Rh3Pd3Zn3In2Ga in Cmm2
functional: HSEsol
density of states N(E) averaged over approximately E_F ± 0.4 eV: 0.254 states/eV per atom

ordered Y₂Hf₀.₅Zr₀.₅N₃ in C2/m, monoclinic, -1.2% isotropic strain within the (001) plane
functional: TM
density of states N(E) averaged over approximately E_F ± 0.4 eV: 0.189 states/eV per atom

GeP2 in Pa-3
functional: GGA-PBEsol
density of states N(E) averaged over approximately E_F ± 0.4 eV: 0.261 states/eV per atom

mercury peroxide in Pa-3, cubic, under 15 GPa
functional: BEEF-vdW
density of states N(E) averaged over approximately E_F ± 0.4 eV: 0.222 states/eV per atom

GaPdO₂ in R-3m, rhombohedral
functional: optB88-vdW
density of states N(E) averaged over approximately E_F ± 0.4 eV: 0.191 states/eV per atom

Co₄Si in I4/m, tetragonal
functional: HSE
density of states N(E) averaged over approximately E_F ± 0.4 eV: 0.234 states/eV per atom
spin polarization around the Fermi energy: 2.57 %
maximum site-projected spin moment: 1.842 Bohr magnetons

SnGaZn₄Y₆ in C2/m, monoclinic
functional: r2SCAN+SOC
density of states N(E) averaged over approximately E_F ± 0.4 eV: 0.582 states/eV per atom

CsCl-type cobalt aluminide
functional: GGA-PBEsol
density of states N(E) averaged over approximately E_F ± 0.4 eV: 0.490 states/eV per atom
VRH shear modulus G: 126.8 GPa
modulus of elasticity (Hill average): 312.5 GPa
C11: 320.0 GPa
C12: 131.4 GPa
C44: 154.7 GPa
experiment: Young's modulus 294 GPa (B2)

Ta3W2Cu in P4/mmm
functional: r²SCAN
density of states N(E) averaged over approximately E_F ± 0.4 eV: 0.819 states/eV per atom

LaO in Fddd
functional: optPBE-vdW
density of states N(E) averaged over approximately E_F ± 0.4 eV: 0.505 states/eV per atom

SnSc₃O in Pm-3m, cubic
functional: DFT-LDA
density of states N(E) averaged over approximately E_F ± 0.4 eV: 0.921 states/eV per atom

In₂AlMg in F222, orthorhombic
functional: r²SCAN
density of states N(E) averaged over approximately E_F ± 0.4 eV: 0.378 states/eV per atom
highest Γ-point phonon frequency of the simulation cell: 210.7 cm^-1
MgIn₃–MgAl₃ mixing energy (I4/mmm endmembers as reference): 68.61 meV/atom

Mg3Co4Si4 in I-43m
functional: DFT-LDA
density of states N(E) averaged over approximately E_F ± 0.4 eV: 0.418 states/eV per atom

B2 ZrRu
functional: TM
density of states N(E) averaged over approximately E_F ± 0.4 eV: 0.340 states/eV per atom

cupric oxide in Fm-3m, cubic
functional: r2SCAN+D3(BJ)
density of states N(E) averaged over approximately E_F ± 0.4 eV: 0.714 states/eV per atom
highest Γ-point phonon frequency of the simulation cell: 464.0 cm^-1

strontium mononitride in C2/m, monoclinic
functional: SOGGA
density of states N(E) averaged over approximately E_F ± 0.4 eV: 0.481 states/eV per atom

ordered Ba₀.₅Sr₀.₅In₀.₅Ga₀.₅Al in Imm2, orthorhombic
functional: r2SCAN+D3(BJ)+SOC
density of states N(E) averaged over approximately E_F ± 0.4 eV: 0.287 states/eV per atom

Y3Ag2In in P4/mmm
functional: LAK
density of states N(E) averaged over approximately E_F ± 0.4 eV: 0.683 states/eV per atom

Ti3CoIr2Al6 in Cmmm
functional: SCAN
density of states N(E) averaged over approximately E_F ± 0.4 eV: 0.599 states/eV per atom

Sr3Zn in P4/mmm
functional: WC
density of states N(E) averaged over approximately E_F ± 0.4 eV: 0.850 states/eV per atom

tungsten trisulfide in Imma, orthorhombic
functional: HSE
density of states N(E) averaged over approximately E_F ± 0.4 eV: 0.414 states/eV per atom
highest Γ-point phonon frequency of the simulation cell: 505.6 cm^-1

Pt₅NiCr₂ in I4/mmm, tetragonal
functional: v2-sregTM
density of states N(E) averaged over approximately E_F ± 0.4 eV: 1.028 states/eV per atom
spin polarization around the Fermi energy: 38.90 %
maximum site-projected spin moment: 2.823 Bohr magnetons

ordered CrTe₁.₂₅Se₀.₇₅ in R3, rhombohedral
functional: HSE
density of states N(E) averaged over approximately E_F ± 0.4 eV: 0.388 states/eV per atom
spin polarization around the Fermi energy: 38.04 %
maximum site-projected spin moment: 3.399 Bohr magnetons
CrSe₂–CrTe₂ mixing energy (Pa-3 endmembers as reference): 32.44 meV/atom

ordered Ga₁.₅Al₁.₅N₂As in P3m1, trigonal
functional: r²SCAN
density of states N(E) averaged over approximately E_F ± 0.4 eV: 0.104 states/eV per atom

Ti4ZrMo3C4 in R3m
functional: BEEF-vdW
density of states N(E) averaged over approximately E_F ± 0.4 eV: 0.876 states/eV per atom

Zn₂Pd₃CdMg₂ in Immm, orthorhombic
functional: GGA-PBEsol
density of states N(E) averaged over approximately E_F ± 0.4 eV: 0.254 states/eV per atom
VRH shear modulus G: 46.72 GPa
modulus of elasticity (Hill average): 123.2 GPa
highest Γ-point phonon frequency of the simulation cell: 272.4 cm^-1
Mg₃Pd₃Zn₂–Cd₃Pd₃Zn₂ mixing energy (Immm endmembers as reference): -22.75 meV/atom
Poisson's ratio (Voigt–Reuss–Hill average): 0.319

As₂SSe₂ in Immm, orthorhombic
functional: rMGGAC
density of states N(E) averaged over approximately E_F ± 0.4 eV: 0.282 states/eV per atom

ordered Hf₀.₂₅Zr₀.₇₅Se₁.₅Te₀.₅ in P3m1, trigonal, -1.5% isotropic strain within the (0001) plane
functional: mBEEF
density of states N(E) averaged over approximately E_F ± 0.4 eV: 0.200 states/eV per atom

ordered Zr₀.₅Ti₀.₅Cl₂F in I4/mmm, tetragonal
functional: vdW-DF-C09
density of states N(E) averaged over approximately E_F ± 0.4 eV: 0.474 states/eV per atom
spin polarization around the Fermi energy: 65.81 %
maximum site-projected spin moment: 1.415 Bohr magnetons

NbPd2 in C2/m
functional: revTPSS
density of states N(E) averaged over approximately E_F ± 0.4 eV: 0.641 states/eV per atom

Ba2Pt3 in P-3m1
functional: HSE
density of states N(E) averaged over approximately E_F ± 0.4 eV: 0.540 states/eV per atom
VRH shear modulus G: 15.52 GPa
modulus of elasticity (Hill average): 40.18 GPa
C11: 132.8 GPa
C12: 39.61 GPa
C13: 2.92 GPa

In₂Ag₃Cu in P1, triclinic
functional: GGA-PBEsol
density of states N(E) averaged over approximately E_F ± 0.4 eV: 0.277 states/eV per atom
VRH shear modulus G: 27.43 GPa
modulus of elasticity (Hill average): 75.40 GPa
highest Γ-point phonon frequency of the simulation cell: 179.8 cm^-1
Ag₂In–Cu₂In mixing energy (C2/c endmembers as reference): 30.46 meV/atom
Poisson's ratio (Voigt–Reuss–Hill average): 0.374